Within DFT-PBEsol, Ga3PSb2 in Imm2 (remark: without LO-TO splitting) is found to have a highest-frequency Γ mode without LO–TO splitting of 346 cm-1. ordered AlSe0.5S0.5 in P-6m2 (-3.6% biaxial strain in the (0001) plane) was studied in PBE+D3(BJ) (remark: without LO-TO splitting), where its highest-frequency Γ mode without LO–TO splitting equals 508 cm-1.